Computed values

With r²SCAN, we obtain for V2In [I4/mmm] (biaxially strained by -3% in the (001) plane) a volume of 15.4 Å³ per atom.
Calculations on RbKAg2Se2 [P4mm] with PBEsol+D3(BJ)-ATM yield a volume of 24.6 Å³ per atom.
Calculations on Si5C [I-4m2] (at 10 GPa) with PET-OMAD-S (machine-learned potential) yield a volume of 15.1 Å³ per atom.
With WC, we obtain for Li3Lu2ScTe6 [P-31m] a volume of 25.9 Å³ per atom.
Calculations on TiPtS2Se2 [P-3m1] with HSE06+D3(BJ) yield a volume of 19.4 Å³ per atom.
With r²SCAN, we obtain for Pt3Pd [I4/mmm] (biaxially strained by +3% in the (001) plane) a volume of 15.3 Å³ per atom.
With PBEsol, we obtain for AgAuSn2 [P4/mmm] a volume of 21.0 Å³ per atom.
With vdW-DF2, we obtain for GaAlB2P4 [Amm2] a volume of 16.7 Å³ per atom.